Computed values

CaAg6Sb2 in P4/mmm
functional: r2SCAN
ρ: 7.941 g/cm^3
mean NN distance: 2.916 Å
a: 4.277 Å
unit-cell parameter c: 10.64 Å
avg. NN distance at the Sb site (5 neighbors): 2.882 Å

Au2CoSn in Fm-3m
functional: HSE06
remark: not the ground state; doubtful
net spin moment: 0.55 μB per atom

ZrPd2Ga in Fm-3m
functional: RPA@r2SCAN
remark: doubtful: it includes the strain energy of another functional's geometry
formation enthalpy: -0.78 eV per atom

ZrPd in P4/nmm
functional: r2SCAN
bulk modulus K: 130 GPa